Relaxed structures from a DFT study of these cases:
- a 2-atom Ti cluster on bare wurtzite ZnO(10-10)
- a single Ti adatom on bare wurtzite ZnO(10-10)
- a 3-atom Ti cluster on bare wurtzite ZnO(10-10)

They can include metastable forms and reference structures, such as a clean host or a free molecule. Learned potentials proposed many of the starting structures, and made any amorphous part.

A slab (O64Ti3Zn64), relaxed in PBEsol with the first 64 atoms held:
131
Lattice="12.9027 0 0 0 10.3924 0 0 0 27.8" pbc="T T F"
O 1.607 1.972 2
O 4.833 1.972 2
O 8.059 1.972 2
O 11.284 1.972 2
O 1.607 7.168 2
O 4.833 7.168 2
O 8.059 7.168 2
O 11.284 7.168 2
Zn 1.607 0.163 2.344
Zn 4.833 0.163 2.344
Zn 8.059 0.163 2.344
Zn 11.284 0.163 2.344
Zn 1.607 5.359 2.344
Zn 4.833 5.359 2.344
Zn 8.059 5.359 2.344
Zn 11.284 5.359 2.344
Zn 3.22 2.578 2.815
Zn 6.446 2.578 2.815
Zn 9.671 2.578 2.815
Zn 12.897 2.578 2.815
Zn 3.22 7.774 2.815
Zn 6.446 7.774 2.815
Zn 9.671 7.774 2.815
Zn 12.897 7.774 2.815
O 3.22 4.541 2.964
O 6.446 4.541 2.964
O 9.671 4.541 2.964
O 12.897 4.541 2.964
O 3.22 9.737 2.964
O 6.446 9.737 2.964
O 9.671 9.737 2.964
O 12.897 9.737 2.964
O 3.22 1.941 4.765
O 6.446 1.941 4.765
O 9.671 1.941 4.765
O 12.897 1.941 4.765
O 3.22 7.137 4.765
O 6.446 7.137 4.765
O 9.671 7.137 4.765
O 12.897 7.137 4.765
Zn 3.22 5.179 4.878
Zn 6.446 5.179 4.878
Zn 9.671 5.179 4.878
Zn 12.897 5.179 4.878
Zn 3.22 10.376 4.878
Zn 6.446 10.376 4.878
Zn 9.671 10.376 4.878
Zn 12.897 10.376 4.878
Zn 1.607 2.556 5.675
Zn 4.833 2.556 5.675
Zn 8.059 2.556 5.675
Zn 11.284 2.556 5.675
Zn 1.607 7.752 5.675
Zn 4.833 7.752 5.675
Zn 8.059 7.752 5.675
Zn 11.284 7.752 5.675
O 1.607 4.53 5.758
O 4.833 4.53 5.758
O 8.059 4.53 5.758
O 11.284 4.53 5.758
O 1.607 9.726 5.758
O 4.833 9.726 5.758
O 8.059 9.726 5.758
O 11.284 9.726 5.758
Zn 1.588 0.016 7.565
Zn 4.821 0.015 7.561
O 11.3 1.944 7.594
O 1.604 1.957 7.593
O 4.807 1.953 7.581
O 8.067 1.954 7.593
Zn 1.587 5.152 7.623
Zn 4.83 5.165 7.614
Zn 8.081 5.164 7.615
Zn 11.28 5.183 7.644
O 1.576 7.144 7.569
O 8.083 7.144 7.571
O 4.84 7.153 7.57
Zn 8.134 10.389 7.58
Zn 11.246 10.372 7.593
O 11.284 7.177 7.66
Zn 0.015 2.645 8.48
Zn 6.416 2.587 8.451
Zn 9.687 2.609 8.472
Zn 3.204 7.695 8.459
Zn 6.469 7.739 8.454
Zn 3.21 2.605 8.556
O 6.453 4.533 8.568
O 3.219 4.553 8.579
O 9.662 4.575 8.638
O 12.896 4.588 8.647
Zn 0.025 7.672 8.593
Zn 9.63 7.749 8.584
O 3.206 9.74 8.563
O 9.682 9.734 8.589
O 6.455 9.795 8.579
O -0.001 9.762 8.654
O 3.24 1.577 10.199
O 6.565 1.732 10.294
O 12.717 1.759 10.315
O 3.134 7.301 10.336
O 6.522 7.276 10.325
O 9.685 1.933 10.442
Zn 3.151 5.178 10.429
Zn 6.447 5.263 10.367
Ti 3.219 10.283 10.372
Ti 6.476 10.324 10.378
Ti 12.865 10.373 10.422
Zn 9.656 5.259 10.53
Zn 9.66 10.368 10.454
Zn 0.052 5.191 10.593
O 0.099 7.238 10.564
O 9.535 7.239 10.582
Zn 8.033 2.727 10.969
Zn 11.295 2.857 10.982
Zn 11.267 7.779 11.04
O 4.869 9.739 11.07
O 11.369 9.731 11.224
O 1.56 9.806 11.15
O 7.965 9.766 11.206
Zn 4.824 7.462 11.263
O 8.011 4.539 11.426
O 11.271 4.646 11.383
O 4.83 5.24 11.406
O 1.633 4.651 11.476
Zn 1.714 7.719 11.691
Zn 7.922 7.78 11.717
Zn 2.352 5.17 13.121
Zn 7.302 5.275 13.133
Zn 4.814 5.196 13.418
Zn 3.429 7.383 13.439
Zn 6.162 7.427 13.442

A slab (O64Ti3Zn64), relaxed in rev-vdW-DF2 with the first 64 atoms held:
131
Lattice="12.9027 0 0 0 10.3924 0 0 0 27.8" pbc="T T F"
O 1.607 1.972 2
O 4.833 1.972 2
O 8.059 1.972 2
O 11.284 1.972 2
O 1.607 7.168 2
O 4.833 7.168 2
O 8.059 7.168 2
O 11.284 7.168 2
Zn 1.607 0.163 2.344
Zn 4.833 0.163 2.344
Zn 8.059 0.163 2.344
Zn 11.284 0.163 2.344
Zn 1.607 5.359 2.344
Zn 4.833 5.359 2.344
Zn 8.059 5.359 2.344
Zn 11.284 5.359 2.344
Zn 3.22 2.578 2.815
Zn 6.446 2.578 2.815
Zn 9.671 2.578 2.815
Zn 12.897 2.578 2.815
Zn 3.22 7.774 2.815
Zn 6.446 7.774 2.815
Zn 9.671 7.774 2.815
Zn 12.897 7.774 2.815
O 3.22 4.541 2.964
O 6.446 4.541 2.964
O 9.671 4.541 2.964
O 12.897 4.541 2.964
O 3.22 9.737 2.964
O 6.446 9.737 2.964
O 9.671 9.737 2.964
O 12.897 9.737 2.964
O 3.22 1.941 4.765
O 6.446 1.941 4.765
O 9.671 1.941 4.765
O 12.897 1.941 4.765
O 3.22 7.137 4.765
O 6.446 7.137 4.765
O 9.671 7.137 4.765
O 12.897 7.137 4.765
Zn 3.22 5.179 4.878
Zn 6.446 5.179 4.878
Zn 9.671 5.179 4.878
Zn 12.897 5.179 4.878
Zn 3.22 10.376 4.878
Zn 6.446 10.376 4.878
Zn 9.671 10.376 4.878
Zn 12.897 10.376 4.878
Zn 1.607 2.556 5.675
Zn 4.833 2.556 5.675
Zn 8.059 2.556 5.675
Zn 11.284 2.556 5.675
Zn 1.607 7.752 5.675
Zn 4.833 7.752 5.675
Zn 8.059 7.752 5.675
Zn 11.284 7.752 5.675
O 1.607 4.53 5.758
O 4.833 4.53 5.758
O 8.059 4.53 5.758
O 11.284 4.53 5.758
O 1.607 9.726 5.758
O 4.833 9.726 5.758
O 8.059 9.726 5.758
O 11.284 9.726 5.758
O 1.604 1.943 7.611
O 4.81 1.938 7.595
O 8.065 1.948 7.614
O 11.3 1.939 7.614
Zn 1.589 5.151 7.645
Zn 4.835 5.165 7.635
Zn 8.084 5.153 7.64
O 8.079 7.146 7.594
O 1.582 7.156 7.594
O 4.837 7.166 7.599
Zn 1.588 10.382 7.595
Zn 4.823 10.38 7.59
Zn 8.127 10.372 7.61
Zn 11.247 10.355 7.622
Zn 11.277 5.172 7.669
O 11.282 7.177 7.677
Zn 0.017 2.629 8.532
Zn 6.414 2.574 8.504
Zn 9.686 2.588 8.538
Zn 3.204 7.679 8.546
Zn 6.47 7.712 8.533
Zn 3.213 2.591 8.59
O 6.453 4.533 8.616
O 3.223 4.551 8.616
Zn 0.021 7.653 8.648
Zn 9.63 7.732 8.643
O 3.207 9.745 8.644
O 9.68 9.73 8.644
O 9.663 4.568 8.69
O 12.898 4.585 8.689
O -0.001 9.755 8.724
O 6.452 9.785 8.652
O 3.253 1.618 10.287
O 6.547 1.724 10.365
O 12.724 1.752 10.387
O 3.124 7.248 10.426
O 6.522 7.257 10.42
O 9.686 1.922 10.52
Zn 3.161 5.095 10.509
Zn 6.453 5.219 10.451
Ti 3.222 10.314 10.456
Ti 6.465 10.308 10.464
Zn 9.662 10.344 10.532
Ti 12.87 10.361 10.505
Zn 9.652 5.23 10.605
O 0.095 7.21 10.627
Zn 0.063 5.15 10.661
O 9.539 7.227 10.651
Zn 8.023 2.674 11.133
Zn 11.299 2.818 11.153
Zn 11.27 7.739 11.201
O 4.854 9.732 11.178
O 1.573 9.806 11.243
O 11.38 9.716 11.331
O 7.955 9.764 11.312
Zn 4.814 7.403 11.375
O 1.635 4.546 11.546
O 8.013 4.513 11.53
O 11.274 4.635 11.494
O 4.836 5.183 11.511
Zn 1.696 7.677 11.788
Zn 7.935 7.753 11.836
Zn 2.328 4.947 13.261
Zn 7.354 5.183 13.336
Zn 4.818 5.063 13.542
Zn 3.358 7.293 13.59
Zn 6.168 7.395 13.594
